Computed values

Within hybrid DFT (HSE06), Rh substituting for Ir in L12 TaIr3 (Pm-3m) (1 in 24) (remark: doubtful: it includes the strain energy of another functional's geometry) is found to have a substitution energy of 0.06 eV.

Within hybrid DFT (HSE06), a Ge substitutional on Sb (next to 4 Ga) in Ga₃AlSb₄ (C222₁) (1 in 16) (remark: doubtful: it includes the strain energy of another functional's geometry) is found to have a substitution energy of 0.96 eV.

Within SOGGA, an I substitutional on S (site 5 of 10) in Ta₂NbMo₂S₁₀ (P1) (1 in 20) (remark: doubtful: it includes the strain energy of another functional's geometry) is found to have a substitution energy of 0.25 eV.

Zn substituting for Al (5-fold site) in La2Pd4InAl3 (C222) (1 in 9) was studied in SevenNet-0 (machine-learned potential) (remark: doubtful), where its substitution energy equals 0.60 eV.

An I substitutional on Te in NaGaTe₂ (I4̄2d) (1 in 16) was studied in DFT (r2SCAN), where its substitution energy equals 0.65 eV.

Sn substituting for Al in ZrNbAlC (P-3m1) (1 in 8) was studied in rev-vdW-DF2 (remark: doubtful: it includes the strain energy of another functional's geometry), where its substitution energy equals -0.17 eV.

A Ge substitutional on Al (site 1 of 7) in GaAl₇P₇As (Cm) (1 in 14) was studied in hybrid DFT (HSE06), where its substitution energy equals 2.22 eV.

Ni substituting for Rh in RhAsS (Pca21) (1 in 8) was studied in r²SCAN+rVV10 (remark: doubtful: it includes the strain energy of another functional's geometry), where its substitution energy equals 1.45 eV.

Within DFT (r2SCAN), Mn substituting for Zr in Zr2Si (I4/mcm) (1 in 16) (remark: doubtful: it includes the strain energy of another functional's geometry) is found to have a substitution energy of 1.69 eV.

Bi substituting for Si (next to 4 Mo, 1 Si and 4 Ti) in Ti2Mo3Si4 (P21/c) (1 in 16) was studied in DFT (r2SCAN), where its substitution energy equals 3.42 eV.

Within PET-OMat-S (machine-learned potential), Ge substituting for In in InGaAl2N4 (P-42c) (1 in 4) is found to have a substitution energy of 0.07 eV.

A Li substitutional on Al in chalcopyrite silver aluminium diselenide (I4̄2d) (1 in 8) was studied in DFT (PBEsol) (remark: doubtful), where its substitution energy equals 1.52 eV.